compound & space group & case & method & remark & result \\
\hline
hydroxylated (101) face of α-cristobalite SiO$_2$ with 4.9 OH nm⁻² present as single silanols & - & band of the O-H stretch of OH bonded to Zn (one mode per cell) at the reacting site before the step Zn-O-H* + Hf(NMe2)4 → Zn-O-Hf(NMe2)3* + HNMe2 (earlier: ZnMe2 binds at O-H and loses Me as CH4, then H2O replaces the grafted group's Me with OH, releasing CH4), in-plane cell area of 1.6 nm² & r2SCAN+rVV10 & such values missed their lab check in r2SCAN+rVV10 & harmonic wavenumber 3827 cm-1; anharmonic wavenumber (Morse estimate) 3640 cm-1; harmonic wavenumber with D in place of H 2786 cm-1 \\
hydroxyl-terminated MgO(111) slab with 13.1 bridging OH per nm², modified by substituting F for 6.6 OH per nm² & - & removal of one surface atom as MgF2(g), surface area of 0.92 nm² per cell & rev-vdW-DF2//r2SCAN+rVV10 & not checked against measurements; an upper bound & removal energy (at the easiest site found, with any ligands taken from the surface) 6.40 eV \\
the reaction Si3H8* → SiH3SiH2SiH2* + H* on Si-terminated NiSi2(111) precovered with 7.8 CO per nm² & - & 1.15 nm² cell & harmonic transition-state theory on r2SCAN+rVV10//rev-vdW-DF2 & the same calculation in rev-vdW-DF2 missed its lab check on clean surfaces' barriers; the layer has a lower arrangement that the search missed; the surface itself rearranges; counts from the reactant's rearranged layer; the top may be too high, as its layer is in a higher form than the reactant's; the layer is metastable; any barrier to entering the layer is left out & log10 of the reaction probability per collision from the gas (300 °C, if the layer doesn't block it) -7.0 \\
amorphous InGaO_x (In/Ga = 1/2) & - & In atom (with a share of the trapped electrons; neighbours O at 2.17 and 2.18 Å; nearest metal In at 3.08 Å; 2.49 Å from the defect) at an O vacancy holding one H (charge -1; as H on metal; the missing O was bonded to 2 In and 1 Ga; nearest metals Ga at 1.6 Å, In at 2.4 Å, In at 2.5 Å, Ga at 3.2 Å and Ga at 3.4 Å) & r2SCAN & not checked against measurements; a learned potential made the glass; metals trap two of the electrons, and in HSE06 such forms are almost never as stable as charge +1; includes a lasting rearrangement of the glass; without the cell's charged background, about 0.2 eV higher per unit of positive charge; with the core hole its sign may differ & initial-state In 1s binding-energy shift (relative to its element's mean in the defect-free film) 0.23 eV; initial-state In 1s binding-energy shift (relative to the same atom without the defect) 0.27 eV \\
tin(IV) sulfide & P$\bar{3}$m1 & 1T, (0001)[1$\bar{1}$00] shear, other stresses relaxed & r2SCAN+rVV10 & the indices depend on the axes' setting, which may be turned 180° about c from the usual one & volume change (at 1.4% shear strain) 0.0 %; volume change (at 3.5% shear strain) 0.2 %; volume change (at 5.2% shear strain) 0.5 %; volume change (at 6.1% shear strain) 0.6 %; volume change (at 7% shear strain) 0.8 %; volume change (at 8% shear strain) 1.0 % \\
wurtzite ZnO & P63mc & Pb on Zn's site, charge +1, spin 1/2, about C3v symmetry, nucleus: O with 3 Zn at 2.00 to 2.01 Å and 1 Pb at 2.19 Å, 2.19 Å from the atom with the most spin, mean of 4 alike & HSE06 & - & net p spin on the atom (in its PAW sphere) 0.140 electrons \\
the gas-phase oxidative addition Ir(EtCp)(CO) + SiH2Cl2 → IrH(SiHCl2)(EtCp)(CO) & - & - & ωB97X-D3(BJ) & - & transition-state entropy at 298 K and 1 bar (relative to the separated reactants, triplet path) -174.3 J/(mol K); zero-point contribution to the transition-state enthalpy (relative to the separated reactants, triplet path) -7.4 kJ/mol \\
the reactant complex of the gas-phase protolysis TiCl4 + CH3SH → Ti(CH3S)Cl3 + HCl & - & singlet & ωB97X-D3(BJ) & - & Ti-Cl distance (bond that the reaction breaks) 2.19 Å; Ti-Cl Mayer bond order (bond that the reaction breaks) 1.11; H-S distance (bond that the reaction breaks) 1.34 Å; H-S Mayer bond order (bond that the reaction breaks) 0.95; Ti-S distance (bond that the reaction forms) 2.66 Å; Ti-S Mayer bond order (bond that the reaction forms) 0.48 \\
a-HfO$_2$ between two TiN(001) contacts & - & Ti atom (bonded to 5 N at 2.03 to 2.12 Å and 1 O at 2.21 Å; bonded to the added O; 4.2 Å into the electrode from the electrode's outer plane) at O on N's site (4.2 Å into the electrode from the electrode's outer plane) in a stack & r2SCAN ΔSCF & atoms' shifts narrowly missed their lab check; one small model of the interface; the stack has a lower, rebuilt form & core-level Ti 2p binding-energy shift (relative to the same atom without the defect) -0.04 eV \\
gas-phase reaction Hf(OMe)3(OiPr) → Hf(OMe)3 + OiPr & - & - & a collision-limit estimate on ωB97M(2)//PBE0-D3(BJ) & not checked against measurements & log10 of an upper bound on the high-pressure rate constant in s⁻¹ (200 °C) -34.9; log10 of an upper bound on the high-pressure rate constant in s⁻¹ (300 °C) -25.3; log10 of an upper bound on the high-pressure rate constant in s⁻¹ (400 °C) -18.5 \\
amorphous InGaO_x (In/Ga = 2/1) & - & In atom (bonded to 6 O at 2.11 to 2.26 Å), pristine, quenched model 3 & LAK on r2SCAN geometries & such values missed their lab check, which had only other elements; a learned potential made the glass & quadrupole coupling C_Q of ¹¹⁵In 147 MHz \\
rhodium aluminide & Pm$\bar{3}$m & Mn in solid solution, element-rich limits at μ$_i$ = μ$_i$(pure element) or where a vacancy formation energy reaches zero, other compounds neglected & RPBE on r2SCAN geometries & the same calculation in r2SCAN missed its lab check & equilibrium activation energy of diffusion by Al vacancies, from its most stable site (Rh-rich) 2.46 eV; equilibrium activation energy of diffusion by Al vacancies, from its most stable site (Al-rich) 5.15 eV \\
diamond cubic Si & Fd-3m & N on Si's site next to S on Si's site, charge 0, spin 1/2, about C3v symmetry, nucleus: Si with 1 N at 1.83 Å and 3 Si at 2.36 to 2.42 Å, 4.58 Å from the atom with the most spin, mean of 3 alike & HSE06 & the cell is far too small for this state; sensitive to the k-mesh; rough, as it's sensitive to the k-mesh; the isotropic part lacks core polarization & principal ²⁹Si hyperfine value (smallest in size) -3.82 MHz; principal ²⁹Si hyperfine value (middle in size) -4.05 MHz; principal ²⁹Si hyperfine value (largest in size) -7.19 MHz \\
a single Sn adatom at an A step (with a square microfacet) of Pt(111) & - & - & transition-state theory on RPBE with PBEsol's prefactor & the same calculation in r2SCAN+rVV10 missed its lab check on barriers; only a scale, as the barrier is under 3 kT & rate per path of hopping on the terrace (400 °C) 9e+10 s⁻¹ \\
tantalum diboride & P6/mmm & C at a vacancy trap on the B sublattice, C coordinated by 3 B, vacancy formation energy included, referenced to diamond and elemental B & RPBE on rescaled r2SCAN geometries & not checked against measurements; the real crystal is probably full of vacancies, unlike this ideal one & solution energy (without zero-point energy) 2.68 eV \\
an O vacancy with added H near the interface of amorphous Al2O3 on β-Ga2O3(-201) & - & 5.0 Å into the amorphous Al2O3 from interface 1 & HSE06 & one site in one model; the passivant doesn't stay bonded at the defect & net spin moment (charge state +3) 0.00 μB; length of the H atom's shortest bond, to O (charge state +3) 0.987 Å; intrinsic atomic orbital (IAO) charge of the H atom (charge state +3) 0.38 e \\
amorphous Ga-Zn oxide (Ga:Zn = 1:5) & - & O atom (neighbours Ga at 1.89 Å (which has 4 O), Zn at 1.96 Å (4 O), Zn at 2.08 Å (5 O), Zn at 2.23 Å (4 O)), defect-free, quenched sample 3, 1 eV broadening, energy scale calibrated to ZnO's measured peak & LAK with a full core hole on r2SCAN geometries & such values missed their lab check; a learned potential made the glass & onset of the O K-edge absorption (where the cross-section reaches 0.25 Mb) 532.28 eV; centroid of the O K-edge absorption (over 528 to 548 eV) 538.28 eV; peak energy of the O K-edge absorption (1st of 2 peaks) 534.7 eV; peak energy of the O K-edge absorption (2nd of 2 peaks) 545.1 eV \\
aqueous cleavage of the Si-Ge bond of Si(OH)2-Ge on an edge of a ten-atom cage cut from silicon and capped with H, as on a (100) face, with Si elsewhere (a cluster model of SiGe) by HF2⁻ & - & explicit solvation by 3 further H2O, 1 mol dm⁻³ etchant, by an associative mechanism & LC-ωPBE-D3(BJ)/SMD//B3LYP-D4 & this method missed its lab check; the change with temperature is unreliable; ωB97M-V's barriers for Ge and SiGe are far above those from measured etch rates & log10 of the Eyring rate per bond in s⁻¹ (80 °C, 1 mol/L of etchant) 3.5 \\
δ-ZnCl2(100) & - & top Zn atom (originally bonded to 4 Cl) carrying 1 I (the surface has 1 Cl fewer), 1.82 nm² cell & r2SCAN+rVV10 & - & Bader charge of the Zn atom 1.09 e; outward displacement of the Zn atom 0.08 Å; length of the Zn atom's shortest bond to the surface 2.27 Å; number of the Zn atom's remaining bonds to the surface 3 \\
gaseous SiF2(OtBu) & - & name: (tert-butoxo)difluorosilicon & G0W0@ωB97X-D3(BJ)//ωB97X-D3(BJ) & not checked against measurements & binding energy of occupied level 7 (counted from the highest, with levels of like energy grouped) 14.0 eV; binding energy of occupied level 8 (counted from the highest, with levels of like energy grouped) 14.6 eV; binding energy of occupied level 9 (counted from the highest, with levels of like energy grouped) 14.8 eV; binding energy of occupied level 10 (counted from the highest, with levels of like energy grouped) 15.0 eV; binding energy of occupied level 11 (counted from the highest, with levels of like energy grouped) 15.2 eV; binding energy of occupied level 12 (counted from the highest, with levels of like energy grouped) 15.6 eV \\
beta-Ga2O3 & C2/m & C on O's site next to Ge on Ga's site, in its lowest form at each charge & r2SCAN & the supercell may bias an open shell's anisotropy; not checked against measurements & lowest principal value of the elastic dipole (positive if it expands the crystal) (charge 0) 0.1 eV; middle principal value of the elastic dipole (positive if it expands the crystal) (charge 0) 4.2 eV; highest principal value of the elastic dipole (positive if it expands the crystal) (charge 0) 7.5 eV \\
cubic diamond (carbon) & - & Al–Al complex (Al$_{\mathrm{C}}$–Al$_{\mathrm{C}}$), charge +1, spin 1/2, about Cs symmetry, nucleus: C with 4 C at 1.53 to 1.54 Å, 2.4 Å from the atom with the most spin, mean of 2 alike & PBEsol on HSE06 geometries & - & isotropic ¹³C hyperfine coupling a 11.3 MHz; axial ¹³C hyperfine coupling b (A∥ = a + 2b) 4.25 MHz; net spin on the atom (in its Voronoi cell) 0.029 electrons \\
clean monoclinic ZrO$_2$($\bar{1}$11) surface & - & C atom (bonded to 3 H and C; 2.3 Å above the adsorbate-free surface's top heavy atom) of intact adsorbed AlEt3, θ = 0.75 nm⁻² & HSE06 ΔSCF on r2SCAN+rVV10 geometries & not checked against measurements & core-level C 1s binding-energy shift (relative to C bonded to 3 H and C in gaseous AlEt3) -1.13 eV \\
gadolinium-doped HfO$_2$ in the polar Pca2_1 phase, Gd on 6.25% of cation sites with compensating V_O on 1.56% of O sites & - & +2% biaxially strained (001) film, disorder represented by a single Hf$_{30}$Gd$_2$O$_{63}$ SQS, concerted polarization flip along the tetragonal pathway & r2SCAN+rVV10 & the tetragonal structure is distorted; 4f levels left out & volume per cation site (at the transition state) 34.73 Å³; calculated band gap (at the transition state) 4.3 eV \\
one Pd atom adsorbed on the (111) face of TiN terminated by NH in place of every atom of the next N plane & - & - & transition-state theory on RPBE with r2SCAN+rVV10's prefactor & the same calculation in r2SCAN+rVV10 missed its lab check on barriers; an idealized termination & rate per path of hopping in the easiest direction (25 °C) 2.7e+08 s⁻¹; rate per path of hopping in the easiest direction (100 °C) 1.4e+09 s⁻¹; rate per path of hopping in the easiest direction (250 °C) 8.4e+09 s⁻¹; rate per path of hopping in the easiest direction (400 °C) 2.3e+10 s⁻¹ \\
iridium dioxide & P4$_2$/mnm & Bi diffusion by exchange with a vacancy, occupying the Ir lattice site, associated with a missing Ir atom & optB86b-vdW on r2SCAN geometries & not checked against measurements & solute-vacancy binding energy (positive if they attract) 0.62 eV \\
O-covered Ir(111) (0.25 ML, fcc sites, 2×2) & - & Co atom (bonded to 3 C and N, and to 2 Ir of the surface) of intact adsorbed Co(CO)3(NO), θ = 0.98 nm⁻² & r2SCAN ΔSCF on r2SCAN+rVV10 geometries & not checked against measurements; partly dissociated, with a bond stretched by over 18%; at best metastable, as a reacted form is lower; less sure for a transition metal in a compound & core-level Co 2p3/2 binding-energy shift (relative to Co bonded to N and 3 C in gaseous Co(CO)3(NO), after adding the adsorbate-free surface's work function) -2.59 eV; initial-state part of the Co 2p3/2 shift (relative to Co bonded to N and 3 C in gaseous Co(CO)3(NO), after adding the adsorbate-free surface's work function) 0.35 eV; final-state (screening) part of the Co 2p3/2 shift (relative to Co bonded to N and 3 C in gaseous Co(CO)3(NO), after adding the adsorbate-free surface's work function) -2.94 eV \\
amorphous In-Zn oxide (In:Zn = 1:5) & - & Zn atom (bonded to 4 O; 2.66 Å from the defect) at interstitial H (charge +1; as a hydroxyl; nearest metals Zn at 2.2 Å, Zn at 2.3 Å, Zn at 2.4 Å, Zn at 2.5 Å and Zn at 2.6 Å) & r2SCAN & such values missed their lab check; a learned potential made the glass; the sign means little, as η is near 1 & quadrupole coupling C_Q of ⁶⁷Zn 19.7 MHz; field-gradient asymmetry η 1 \\
reaction NiCp(NO)(g) + 11 O3(g) → Ni(s) + 5 CO2(g) + 3/2 H2(g) + NO(g) + 11 O2(g) + H2O(g) & - & - & optB88-vdW//rev-vdW-DF2 & this method missed its lab check, putting depositions too far uphill & electronic reaction energy -36.91 eV; reaction free energy with each gas at 1 bar (200 °C) -42.01 eV; reaction free energy with each gas at 1 bar (300 °C) -43.06 eV; reaction free energy with each gas at 1 bar (400 °C) -44.09 eV \\
amorphous GaZnO_x (Ga/Zn = 1/2) & - & O atom (bonded to 2 Ga and 1 Zn; 2.29 Å from the defect) at an O vacancy (charge +2; the missing O was bonded to 3 Zn; nearest metals Zn at 1.8 Å, Zn at 1.9 Å, Ga at 3.0 Å, Ga at 3.1 Å and Ga at 3.2 Å) & r2SCAN & not checked against measurements; a learned potential made the glass; includes a lasting rearrangement of the glass; without the cell's charged background, about 0.2 eV higher per unit of positive charge; with the core hole its sign may differ & initial-state O 1s binding-energy shift (relative to its element's mean in the defect-free film) 0.64 eV; initial-state O 1s binding-energy shift (relative to the same atom without the defect) 0.44 eV \\
amorphous multicomponent oxide with In, Ga and Zn cations in a mole ratio of 2:3:1 & - & O atom (of a hydroxyl; neighbours Ga at 2.10 Å (which has 6 O), In at 2.29 Å (6 O), Zn at 2.32 Å (5 O); H at 0.989 Å; 0.99 Å from the defect) at interstitial H (charge +1; as a hydroxyl; nearest metals Ga at 2.5 Å, Zn at 2.6 Å, Zn at 2.8 Å, In at 2.9 Å and In at 2.9 Å) & r2SCAN with half a core hole & such values missed their lab check; a learned potential made the glass & shift of the onset of the O K-edge absorption (relative to the same atom without the defect) 2.01 eV; shift of the centroid of the O K-edge absorption (relative to the same atom without the defect) 0.97 eV \\
encounter complex of WCl$_5$ and SiHCl preceding the gas-phase insertion that yields W(SiHCl$_2$)Cl$_4$ & - & spin doublet & ωB97X-D3(BJ) & - & W-Cl distance (bond that the reaction breaks) 2.52 Å; W-Cl Mayer bond order (bond that the reaction breaks) 0.49; W-Si distance (bond that the reaction forms) 3.13 Å; W-Si Mayer bond order (bond that the reaction forms) 0.20; Si-Cl distance (bond that the reaction forms) 2.24 Å; Si-Cl Mayer bond order (bond that the reaction forms) 0.78 \\